DFT results

| Formula | System | Functional | Remark | A_(110)/A_tot [%] | A_(101)/A_tot [%] | A_(100)/A_tot [%] | A_(001)/A_tot [%] |
|---|---|---|---|---|---|---|---|
| Wulff shape of rutile (P42/mnm) GeO2 | with water at a chemical potential of -1.0 eV from a free molecule's energy at 0 K, built from the faces (001), (100), (101), (110) | r²SCAN+rVV10 | not checked against measurements | 57 | 41 | 1 | 1 |